Q: What does GGA-PBEsol give for Se_As (8-fold site) in RbCd4As3 (space group R-3m, No. 166) (1-in-12 replacement)?
A: The average DOS within approximately ±0.4 eV of the Fermi level is 0.110 states/eV per atom.

Q: What does GGA-PBEsol give for In substituting for Cu in CuSe2 (space group Pnnm) (1 in 8)?
A: The average DOS within approximately ±0.4 eV of the Fermi level is 0.415 states/eV per atom.

Task: estimate the GGA-PBEsol result for Cd6SnSb (space group P4/mmm, No. 123).
Answer: average DOS within approximately ±0.4 eV of the Fermi level 0.398 states/eV per atom

Task: estimate the GGA-PBEsol result for orthorhombic PtSi (space group Pnma).
Answer: average DOS within approximately ±0.4 eV of the Fermi level 0.243 states/eV per atom

Task: estimate the GGA-PBE result for a neutral W vacancy in TaWS4 (space group P-6m2) (24-atom cell).
Answer: average DOS within approximately ±0.4 eV of the Fermi level 0.625 states/eV per atom

Task: estimate the r²SCAN+SOC result for TiVGe4 (space group F222).
Answer: average DOS within approximately ±0.4 eV of the Fermi level 0.434 states/eV per atom

Task: estimate the GGA-PBEsol result for a neutral O interstitial in Ta2BP (space group R-3m) (28-atom cell).
Answer: average DOS within approximately ±0.4 eV of the Fermi level 0.352 states/eV per atom

Task: estimate the GGA-PBE result for neutral Mg_Cd in MgAg2Cd (space group Fm-3m, No. 225) (32-atom supercell).
Answer: average DOS within approximately ±0.4 eV of the Fermi level 0.279 states/eV per atom

Task: estimate the PBE+D3(BJ) result for WPtTe4 (space group P21/m).
Answer: average DOS within approximately ±0.4 eV of the Fermi level 0.452 states/eV per atom

Task: estimate the GGA-PBE result for Cd substituting for Al (next to 6 Al, 2 Ta and 4 Ti) in TiTaAl2 (space group P2/m) (1 in 18).
Answer: average DOS within approximately ±0.4 eV of the Fermi level 0.892 states/eV per atom

Q: What does r²SCAN give for Cu_Co in FeCoB2 (space group I-4m2, No. 119) (25% Cu doping)?
A: The average DOS within approximately ±0.4 eV of the Fermi level is 0.392 states/eV per atom, the spin polarization P close to the Fermi level is -25.85 %, the net magnetic moment of the simulation cell (spin only) is 5.419 Bohr magnetons and the maximum atom-resolved spin moment is 1.524 Bohr magnetons.

Q: What does SCAN give for PtNiSi2 (space group Pmc21)?
A: The average DOS within approximately ±0.4 eV of the Fermi level is 0.276 states/eV per atom.